Computed values

In₂Ga₂SSe₃ (P3m1, #156) was studied in MACE-MPA-0+D3(BJ) (machine-learned potential), where its elastic constant C44 equals 9.54 GPa and its Poisson's ratio (Hill average) equals 0.265.
Within MACE-MPA-0 (machine-learned potential), Pb₂GaNbO₆ (lead gallium niobium oxide) (P4/mmm, #123) is found to have an elastic constant C44 of 65.29 GPa.